Simulation summary

DFT (r2SCAN) predicts that the (110) surface plane of CoPt8 [I4/mmm, #139] (thickness t = 17.5 Å) (remark: doubtful: the cells may be in different spin or electronic states, so their differences needn't come from the stated change) has a DOS within ~0.2 eV of E_F of 1.103 states/eV per atom, a near-E_F spin polarization of -12.30 % and a largest local spin magnetic moment μ_spin of 2.345 Bohr magnetons. LDA+U predicts that the (001) surface plane of iron(II) niobate [C2/m, #12] (thickness t = 17.9 Å) has a largest local spin magnetic moment μ_spin of 3.693 Bohr magnetons.